DFT results

## EtCOOH adsorbed on α-quartz SiO2(0001) with 9.7 geminal silanols per nm², coverage 0.70 per nm², intact
r2SCAN+rVV10 results
closest H···O hydrogen-bonding contact from adsorbate O-H to the acceptor O: 1.65 Å
largest change in C-O bond length on adsorption: -0.045 Å
largest change in O-H bond length on adsorption: 0.032 Å